{"formula": "the reaction SiClOC(CH3)(CHC(CH3)(O))* → acac* + SiCl* on Si-terminated IrSi(011) (axes b < a < c)", "case": "acac: acetylacetonate", "xc": "harmonic transition-state theory on r2SCAN+rVV10//rev-vdW-DF2", "remark": "the same calculation in rev-vdW-DF2 missed its lab check on barriers", "log10 of the forward rate coefficient in s⁻¹ at 200 °C": -0.8, "log10 of the forward rate coefficient in s⁻¹ at 300 °C": 1.9, "log10 of the forward rate coefficient in s⁻¹ at 400 °C": 3.8, "log10(k_rev/s⁻¹) at 300 °C, per site at unit coverages": 8.9}
{"formula": "gas-phase dissociative ionization e⁻ + EtPO3H2 → CH2P(O)(OH)2⁺ (rearranged) + CH3 + 2 e⁻", "case": "parent molecule: ethylphosphonic acid", "xc": "ωB97M-V//ωB97X-D3(BJ)", "remark": "not checked against measurements", "thermochemical threshold E_th(0 K) [eV]": 12.01}
{"formula": "Ga2O3 in the amorphous phase", "case": "O atom (bonded to 3 Ga at 1.85 to 1.98 Å) (the lower in coupling of 2 such), defect-free, melt-quenched sample 3", "xc": "r²SCAN", "remark": "such values missed their lab check; a learned potential made the glass", "¹⁷O C_Q [MHz]": -3.49, "asymmetry η_Q of the quadrupole coupling tensor": 0.74}
{"formula": "otherwise bare Si(001)-2×1 surface with rebonded SB-type steps", "case": "reaction Br* + H* → HBr(g) (recombinative desorption) at two neighbouring rebonded atoms at a step's foot (Ge-Br and Ge-H), 4.73 nm² surface cell", "xc": "r2SCAN+rVV10", "remark": "not checked against measurements; a structure isn't fully relaxed; the steps were kept buckled, though a level form with spins is lower in some methods", "ΔE to the non-interacting products (reaction energy) [eV]": 2.31}
{"formula": "elementary step CH3CH* + * → CH3C* + H* on tetragonal WSi2(112) with Si termination", "xc": "rev-vdW-DF2", "remark": "this method missed its lab check; the surface itself rearranges", "E_TS − E_IS, with the adsorbed reactant as initial state [eV]": 0.74}
{"formula": "HNMe2 adsorbed on Si(111), with one H on each top Si atom", "case": "molecular adsorption, coverage 0.87 nm⁻²", "xc": "r2SCAN+rVV10", "shortest non-bonded adsorbate N to surface H distance [Å]": 2.61}
{"formula": "Zn in place of one Al atom in the top plane of the Al(111) surface", "xc": "rev-vdW-DF2", "perpendicular height of zinc measured from the outermost atoms of the clean surface [Å]": 0.03, "off-centre displacement of the zinc atom [Å]": 0.03, "shortest Zn–Al distance [Å]": 2.84, "Bader charge of the zinc atom [e]": -0.38, "largest host-lattice atomic displacement u_max [Å]": 0.03}
{"formula": "gas-phase reaction BH2N(C(CH3)(NCH(CH3)2))(CH(CH3)2) → CH3CH(CH3)NC(CH3)NC(CH3)CH3 + BH3", "xc": "PBE0-D3(BJ)", "remark": "the same calculation in ωB97M-V missed its lab check on main-group barriers; the saddle lies below the separated products", "ΔH‡ at 298 K for one step [kJ mol⁻¹]": 119.9, "one-step entropy of activation (298 K, 1 bar) [J/(mol K)]": -36}